Simulation summary

amorphous In-Ga-Zn oxide (In:Ga:Zn = 2:3:1), Ga atom (neighbours O at 1.77, 1.83, 1.86 and 1.88 Å; nearest metal Ga at 3.03 Å; 2.3 Å from the defect) at interstitial H (charge +1; as a hydroxyl; nearest metals Ga at 2.3 Å, Zn at 2.5 Å, In at 2.6 Å, Ga at 3.0 Å and In at 3.2 Å) by r²SCAN ΔSCF (remark: not checked against measurements; a learned potential made the glass; without the cell's charged background, about 0.2 eV higher per unit of positive charge) -> Ga 2p XPS binding energy shift vs. the mean over Ga atoms in the defect-free film 0.09 eV
amorphous In-Ga mixed oxide with a molar In-to-Ga ratio of 2:1, Ga atom (neighbours O at 1.87, 1.91, 1.93, 2.09 and 2.10 Å; nearest metal Ga at 2.95 Å), defect-free, quenched sample 4 by r²SCAN ΔSCF (remark: not checked against measurements; a learned potential made the glass) -> Ga 2p XPS binding energy shift vs. the mean over Ga atoms in the defect-free film 0.47 eV
commensurately strained Al0.25Ga0.75N on (0001) GaN, Ga atom (bonded to 3 N at 1.86 to 1.87 Å; 2.4 Å from the defect's centre; 6.0 Å into the GaN from the interface at the Ga face (0001) of GaN) at an N vacancy (charge +3; 6.2 Å into the GaN from the interface at the N face (000-1) of GaN) in a stack by HSE06 ΔSCF (remark: atoms' shifts narrowly missed their lab check; one small model of the interface; the alloy is an ordered stand-in) -> Ga 2p XPS peak shift towards higher binding energy from the mean peak position inside defect-free GaN 1.96 eV
bilayer of a-HfO2 on top of a-In3GaZn2O8, Ga atom (bonded to 3 O at 1.83 to 1.88 Å and 1 N at 1.87 Å; bonded to the added N; 1.0 Å into the amorphous In3GaZn2O8 from the interface) at N on O's site with added H (charge 0; 0.9 Å into the amorphous In3GaZn2O8 from the interface) in a stack by r²SCAN ΔSCF on HSE06 geometries (remark: atoms' shifts narrowly missed their lab check; one small model of the interface) -> change in the same atom's Ga 2p binding energy on introducing the defect -0.11 eV
amorphous In-Ga-Zn oxide (In:Ga:Zn = 2:1:1), nearest metal to an H on metal at an O vacancy holding one H (charge -1; with two electrons trapped on metals) by LAK ΔSCF on r²SCAN geometries (remark: not checked against measurements; a learned potential made the glass; without the cell's charged background, about 0.2 eV higher per unit of positive charge; most sites may ionize in a larger cell; some sites aren't minima in HSE06; some sites include a lasting rearrangement of the glass; most sites are probably less stable than at charge +1) -> Ga 2p core-level shift (CLS) averaged over 10 Ga sites and referenced to the mean Ga binding energy in the defect-free film -0.09 eV, minimum Ga 2p core-level shift (CLS) across 10 Ga sites, referenced to the mean Ga binding energy in the defect-free film -0.66 eV, maximum ΔEB(Ga 2p) over 10 Ga-occupied sites, referenced to the mean for Ga in the defect-free film 0.28 eV
zinc-blende GaAs [F-43m], Be on Ga's site next to N on As's site, charge -1, atom: Ga with 1 N at 2.06 Å and 3 As at 2.51 to 2.53 Å, 2.1 Å from the defect by PBEsol ΔSCF on r²SCAN geometries (remark: such values missed their lab check, which had only other elements; one k-point can split like atoms by about 0.3 eV) -> Ga 2p binding energy shift with respect to the pristine bulk 0.05 eV
bilayer of a-HfO2 on top of a-InGaZnO4, Ga atom (bonded to 4 O at 1.82 to 1.92 Å; 3.4 Å from the defect's centre; 4.1 Å into the amorphous InGaZnO4 from the interface) at an O vacancy (charge +2; 2.4 Å into the amorphous InGaZnO4 from the interface) in a stack by PBEsol ΔSCF on HSE06 geometries (remark: atoms' shifts narrowly missed their lab check; one small model of the interface; includes a wider rearrangement of the stack; atoms move off their sites) -> change in the same atom's Ga 2p binding energy on introducing the defect 0.48 eV, Ga 2p ΔBE, initial-state part (with defect minus without, same atom) 0.48 eV, Ga 2p chemical shift due to final-state effects, relative to the same atom in the defect-free system 0.00 eV
α-Al2O3 [R-3c], Ga on Al's site next to Si on Al's site, charge -1, atom: Ga with 6 O at 2.10 to 2.58 Å, part of the defect by PBEsol ΔSCF on r²SCAN geometries (remark: such values missed their lab check, which had only other elements) -> ΔEB(Ga 2p) relative to Ga_Al (q = 0) -2.42 eV
amorphous In-Ga mixed oxide with a molar In-to-Ga ratio of 1:2, Ga atom (neighbours O at 1.81, 1.87, 1.92, 2.08 and 2.08 Å; nearest metal In at 3.06 Å; 2.73 Å from the defect) at interstitial H (charge +1; as a hydroxyl; nearest metals In at 2.5 Å, In at 2.5 Å, In at 2.7 Å, Ga at 2.7 Å and Ga at 2.7 Å) by HSE06 ΔSCF on r²SCAN geometries (remark: not checked against measurements; a learned potential made the glass; without the cell's charged background, about 0.2 eV higher per unit of positive charge) -> Ga 2p XPS binding energy shift vs. the mean over Ga atoms in the defect-free film 0.10 eV
zinc-blende GaP, antimony-for-gallium substitution (Sb_{Ga}), charge 0, atom: Ga with 4 P at 2.36 to 2.39 Å, 4.1 Å from the defect by PBEsol ΔSCF on r²SCAN geometries (remark: such values missed their lab check, which had only other elements; one k-point can split like atoms by about 0.3 eV) -> Ga 2p binding energy shift with respect to the pristine bulk 0.10 eV
wurtzite GaN [P63mc], Re on Ga's site, charge +4, atom: Ga with 4 N at 1.90 to 2.14 Å, 3.3 Å from the defect by PBEsol ΔSCF on r²SCAN geometries (remark: such values missed their lab check, which had only other elements) -> Ga 2p binding energy shift with respect to the pristine bulk 1.74 eV
a-InGaZnO (In:Ga:Zn = 3:1:1), metal with a share of the trapped electrons at an O vacancy (charge 0) by HSE06 ΔSCF on r²SCAN geometries (remark: not checked against measurements; a learned potential made the glass; some sites may ionize in a larger cell; some sites include a lasting rearrangement of the glass) -> Ga 2p core-level shift (CLS) averaged over 11 Ga sites and referenced to the mean Ga binding energy in the defect-free film -0.26 eV, minimum Ga 2p core-level shift (CLS) across 11 Ga sites, referenced to the mean Ga binding energy in the defect-free film -0.72 eV, maximum ΔEB(Ga 2p) over 11 Ga-occupied sites, referenced to the mean for Ga in the defect-free film 0.39 eV, 1σ spread of the Ga 2p core-level binding-energy shift over 11 sites where that atom is Ga 0.36 eV, ΔEB(Ga 2p) relative to the Ga average in the defect-free film (mean of the 7 sites coordinated to 3 O) -0.40 eV, ΔEB(Ga 2p) relative to the Ga average in the defect-free film (mean of the 4 sites coordinated to 4 O) -0.01 eV
amorphous Ga-Zn mixed oxide with a molar Ga-to-Zn ratio of 1:1, Ga atom (neighbours O at 1.79, 1.83, 1.90 and 1.93 Å; nearest metal Ga at 2.91 Å), defect-free, quenched sample 4 by HSE06 ΔSCF on r²SCAN geometries (remark: not checked against measurements; a learned potential made the glass) -> Ga 2p XPS binding energy shift vs. the mean over Ga atoms in the defect-free film -0.02 eV
amorphous In-Ga mixed oxide with a molar In-to-Ga ratio of 1:5, Ga atom (with a share of the trapped electrons; neighbours O at 1.85, 1.89 and 1.91 Å; nearest metal Ga at 2.39 Å; 1.63 Å from the defect) at an O vacancy holding one H (charge -1; as H on metal; the missing O was bonded to 1 In and 2 Ga; nearest metals Ga at 1.4 Å, Ga at 1.6 Å, In at 2.4 Å, Ga at 2.9 Å and Ga at 3.4 Å) by HSE06 ΔSCF on r²SCAN geometries (remark: not checked against measurements; a learned potential made the glass; metals trap two of the electrons, and in HSE06 such forms are almost never as stable as charge +1; without the cell's charged background, about 0.2 eV higher per unit of positive charge) -> Ga 2p XPS binding energy shift vs. the mean over Ga atoms in the defect-free film -0.72 eV
amorphous Ga-Zn mixed oxide with a molar Ga-to-Zn ratio of 1:2, Ga atom (with a share of the trapped electrons; neighbours O at 1.84, 1.88 and 2.14 Å; nearest metal Ga at 2.56 Å; 1.49 Å from the defect) at an O vacancy holding one H (charge -1; as H on metal; the missing O was bonded to 3 Ga; nearest metals Ga at 1.5 Å, Ga at 1.9 Å, Ga at 2.0 Å, Zn at 2.5 Å and Zn at 3.4 Å) by r²SCAN ΔSCF (remark: not checked against measurements; a learned potential made the glass; it may ionize in a larger cell; metals trap two of the electrons, and in HSE06 such forms are almost never as stable as charge +1; without the cell's charged background, about 0.2 eV higher per unit of positive charge) -> Ga 2p XPS binding energy shift vs. the mean over Ga atoms in the defect-free film -1.07 eV
wurtzite AlN, complex of a carbon-for-nitrogen substitution and a gallium-for-aluminum substitution (C_{N}–Ga_{Al}), charge -1, atom: Ga with 1 C at 1.92 Å and 3 N at 1.98 to 1.99 Å, part of the defect by PBEsol ΔSCF on r²SCAN geometries (remark: such values missed their lab check, which had only other elements) -> ΔEB(Ga 2p) relative to Ga_Al (q = 0) -1.08 eV
a-InGaZnO (In:Ga:Zn = 2:1:2), Ga atom (with a share of the trapped electrons; neighbours O at 1.85, 1.85 and 1.91 Å; nearest metal Zn at 2.72 Å; 1.6 Å from the defect) at an O vacancy (charge 0; the missing O was bonded to 1 In, 1 Ga and 1 Zn; nearest metals Ga at 1.6 Å, In at 1.6 Å, Zn at 2.0 Å, In at 3.3 Å and Zn at 3.4 Å) by LAK ΔSCF on r²SCAN geometries (remark: not checked against measurements; a learned potential made the glass) -> Ga 2p XPS binding energy shift vs. the mean over Ga atoms in the defect-free film -0.10 eV
a-InGaZnO (In:Ga:Zn = 2:1:3), Ga atom (neighbours O at 1.82, 1.85 and 1.86 Å; H at 1.67 Å; nearest metal Zn at 2.94 Å; 1.67 Å from the defect) at an O vacancy holding one H (charge -1; as H on metal; the missing O was bonded to 1 Ga and 3 Zn; nearest metals Ga at 1.8 Å, Zn at 1.9 Å, Zn at 2.5 Å, Zn at 2.9 Å and Zn at 3.3 Å) by LAK ΔSCF on r²SCAN geometries (remark: not checked against measurements; a learned potential made the glass; it may ionize in a larger cell; metals trap two of the electrons, and in HSE06 such forms are almost never as stable as charge +1; without the cell's charged background, about 0.2 eV higher per unit of positive charge) -> Ga 2p XPS binding energy shift vs. the mean over Ga atoms in the defect-free film 0.11 eV
bilayer of a-Al2O3 on top of a-In3GaZn2O8, Ga atom (bonded to 4 O at 1.83 to 1.87 Å; 2.6 Å from the defect's centre; 6.1 Å into the amorphous In3GaZn2O8 from the interface) at an O vacancy (charge 0; 6.8 Å into the amorphous In3GaZn2O8 from the interface) in a stack by PBEsol ΔSCF on HSE06 geometries (remark: atoms' shifts narrowly missed their lab check; one small model of the interface; includes a wider rearrangement of the stack; atoms move off their sites) -> ΔEB(Ga 2p) referenced to the average line position inside the a-In3GaZn2O8 layer without the defect -0.35 eV, initial-state Ga 2p CLS vs. the mean line of the defect-free a-In3GaZn2O8 interior -0.33 eV, ΔBE(Ga 2p), final-state component, w.r.t. avg. BE inside defect-free a-In3GaZn2O8 -0.02 eV
amorphous In-Ga-Zn oxide (In:Ga:Zn = 4:1:1), Ga atom (with a share of the trapped electrons; neighbours O at 1.87, 1.88 and 1.96 Å; nearest metal Zn at 2.49 Å; 1.74 Å from the defect) at an O vacancy (charge 0; the missing O was bonded to 2 In, 1 Ga and 1 Zn; nearest metals Zn at 1.7 Å, Ga at 1.7 Å, In at 2.4 Å, In at 2.4 Å and Ga at 3.3 Å) by LAK ΔSCF on r²SCAN geometries (remark: not checked against measurements; a learned potential made the glass) -> Ga 2p XPS binding energy shift vs. the mean over Ga atoms in the defect-free film -0.62 eV
Al2SiO5 on (0001)-oriented GaN, Ga atom (bonded to 1 H at 1.83 Å and 4 N at 1.96 to 2.02 Å; bonded to the added H; 4.2 Å into the GaN from the interface at the N face (000-1) of GaN) at interstitial H (charge -1; 4.9 Å into the GaN from the interface at the N face (000-1) of GaN) in a stack by HSE06 ΔSCF (remark: atoms' shifts narrowly missed their lab check; one small model of the interface) -> change in the same atom's Ga 2p binding energy on introducing the defect -0.70 eV
a-InGaZnO (In:Ga:Zn = 1:4:1), Ga atom (with a share of the trapped electrons; neighbours O at 1.92, 1.96 and 1.98 Å; nearest metal In at 2.78 Å; 1.61 Å from the defect) at an O vacancy (charge 0; the missing O was bonded to 3 In and 1 Ga; nearest metals Ga at 1.6 Å, In at 1.8 Å, In at 2.6 Å, In at 2.7 Å and Ga at 3.2 Å) by r²SCAN ΔSCF (remark: not checked against measurements; a learned potential made the glass) -> Ga 2p XPS binding energy shift vs. the mean over Ga atoms in the defect-free film -0.17 eV
a-InGaZnO (In:Ga:Zn = 1:2:1), Ga atom (neighbours O at 1.95, 1.95, 1.97 and 2.11 Å; H at 1.58 Å; nearest metal Zn at 2.87 Å; 1.58 Å from the defect) at an O vacancy holding two H (charge 0; as two H on metals; the missing O was bonded to 1 In, 1 Ga and 1 Zn; nearest metals Zn at 1.8 Å, Ga at 2.1 Å, In at 2.6 Å, Ga at 3.1 Å and Ga at 3.2 Å) by r²SCAN ΔSCF (remark: not checked against measurements; a learned potential made the glass) -> Ga 2p XPS binding energy shift vs. the mean over Ga atoms in the defect-free film 0.04 eV
Al2O3 on (0001)-oriented Al0.25Ga0.75N, Ga atom (bonded to 3 N at 1.87 to 1.89 Å and 1 H at 1.91 Å; bonded to the added H; 3.5 Å into the Al0.25Ga0.75N from the interface at the N face (000-1) of Al0.25Ga0.75N) at interstitial H (charge +1; 5.4 Å into the Al0.25Ga0.75N from the interface at the N face (000-1) of Al0.25Ga0.75N) in a stack by r²SCAN ΔSCF on HSE06 geometries (remark: atoms' shifts narrowly missed their lab check; one small model of the interface; the glass has partly ordered) -> Ga 2p XPS peak shift towards higher binding energy from the mean peak position inside defect-free Al0.25Ga0.75N 1.37 eV
CuAu-I ordered InGaAs2 [P-4m2], C on As's site next to Te on As's site, In and Ga in alternate (001) planes (the real alloy is mostly random), charge 0, atom: Ga with 1 C at 2.00 Å, 2 As at 2.51 Å and 1 Te at 2.85 Å, 2.0 Å from the defect by r²SCAN ΔSCF (remark: such values missed their lab check, which had only other elements; one k-point can split like atoms by about 0.3 eV) -> Ga 2p binding energy shift with respect to the pristine bulk 0.08 eV, initial-state component of the gallium 2p XPS chemical shift, referenced to the defect-free host 0.02 eV, final-state contribution to the Ga 2p core-level shift relative to the perfect crystal 0.06 eV
Al2O3 on In0.5Ga0.5As(001) with cation termination, Ga atom (bonded to 1 O at 1.84 Å, 1 F at 1.87 Å and 2 As at 2.45 to 2.54 Å; bonded to the added F; 0.6 Å into the In0.5Ga0.5As from the interface) at a Ga dangling bond (backed by two As and one O) with added F (charge 0; at the interface) in a stack by PBEsol ΔSCF on HSE06 geometries (remark: atoms' shifts narrowly missed their lab check; one small model of the interface; the alloy is an ordered stand-in) -> Ga 2p XPS peak shift towards higher binding energy from the mean peak position inside defect-free In0.5Ga0.5As -0.03 eV, ΔE_init(Ga 2p) relative to the mean binding energy inside defect-free In0.5Ga0.5As -0.72 eV, final-state contribution to the Ga 2p binding-energy shift relative to the mean line inside defect-free In0.5Ga0.5As 0.69 eV
amorphous In-Ga-Zn oxide (In:Ga:Zn = 3:2:1), Ga atom (neighbours O at 1.81, 1.82, 1.85 and 1.88 Å; nearest metal Ga at 2.93 Å), defect-free, quenched sample 4 by HSE06 ΔSCF on r²SCAN geometries (remark: not checked against measurements; a learned potential made the glass) -> Ga 2p XPS binding energy shift vs. the mean over Ga atoms in the defect-free film -0.04 eV
a-Ga2O3, Ga atom (neighbours O at 1.83, 1.83, 1.86 and 1.90 Å; nearest metal Ga at 3.07 Å), defect-free, quenched sample 5 by LAK ΔSCF on r²SCAN geometries (remark: not checked against measurements; a learned potential made the glass) -> Ga 2p XPS binding energy shift vs. the mean over Ga atoms in the defect-free film 0.12 eV
amorphous Ga-Zn mixed oxide with a molar Ga-to-Zn ratio of 1:5, Ga atom (neighbours O at 1.87, 1.90, 1.91, 1.92 and 2.30 Å; nearest metal Zn at 2.75 Å), defect-free, quenched sample 7 by LAK ΔSCF on r²SCAN geometries (remark: not checked against measurements; a learned potential made the glass) -> Ga 2p XPS binding energy shift vs. the mean over Ga atoms in the defect-free film 0.21 eV
m-ZrO2, complex of an aluminum-for-zirconium substitution and a gallium-for-zirconium substitution (Al_{Zr}–Ga_{Zr}), charge -2, atom: Ga with 5 O at 1.92 to 2.06 Å, part of the defect by r²SCAN ΔSCF (remark: such values missed their lab check, which had only other elements) -> ΔEB(Ga 2p) relative to Ga_Zr (q = -1) -0.12 eV, Ga 2p BE shift due to initial-state effects, relative to the Ga-on-Zr defect at q = -1 -0.12 eV, final-state relaxation contribution to the Ga 2p BE shift (reference: Ga on the Zr sublattice at charge -1) 0.00 eV
amorphous Ga-Zn oxide (Ga:Zn = 2:1), Ga atom (with a share of the trapped electrons; neighbours O at 1.85, 1.90 and 1.93 Å; nearest metal Ga at 2.53 Å; 3.07 Å from the defect) at an O vacancy holding one H (charge -1; as H on metal; the missing O was bonded to 2 Ga and 1 Zn; nearest metals Ga at 1.8 Å, Ga at 1.9 Å, Ga at 3.1 Å, Ga at 3.1 Å and Zn at 3.3 Å) by HSE06 ΔSCF on r²SCAN geometries (remark: not checked against measurements; a learned potential made the glass; metals trap two of the electrons; without the cell's charged background, about 0.2 eV higher per unit of positive charge) -> Ga 2p XPS binding energy shift vs. the mean over Ga atoms in the defect-free film -0.47 eV
SiO2 on (1-100)-oriented GaN, Ga atom (bonded to 1 H at 1.54 Å and 3 N at 1.96 to 2.01 Å; bonded to the added H; 0.7 Å into the GaN from the interface) at an N vacancy with added 2 H (charge +1; 0.3 Å into the amorphous SiO2 from the interface) in a stack by HSE06 ΔSCF (remark: atoms' shifts narrowly missed their lab check; one small model of the interface; atoms move off their sites; a lower structure may be missing) -> Ga 2p XPS peak shift towards higher binding energy from the mean peak position inside defect-free GaN 0.25 eV